Simulation summary

Within PBEsol, a (112̄0)-oriented ordered Sc₀.₇₅In₀.₂₅N surface in R3̄m (8.0 Å slab) is found to have an electron affinity of 3.29 eV.
a (100)-oriented Ga₃Al₂P₂As₃ surface in Imm2 (4.0 Å slab) was studied in PBE, where its electron affinity equals 3.64 eV.